LAK ΔSCF on r2SCAN geometries predicts that a Zn atom (with a share of the trapped electrons; neighbours O at 1.99, 2.05 and 2.10 Å; nearest metal Zn at 2.61 Å; 1.9 Å from the defect) at an O vacancy holding one H (charge -1; as H on metal; the missing O was bonded to 4 Zn; nearest metals Zn at 1.9 Å, Zn at 2.0 Å, Zn at 2.1 Å, Zn at 2.2 Å and Zn at 3.4 Å) in amorphous Ga-Zn oxide (Ga:Zn = 1:5) (remark: not checked against measurements; a learned potential made the glass; it may ionize in a larger cell; metals trap two of the electrons, and in HSE06 such forms are almost never as stable as charge +1; without the cell's charged background, about 0.2 eV higher per unit of positive charge) has a ΔEB(Zn 2p) with respect to the pristine-film Zn average of -0.42 eV.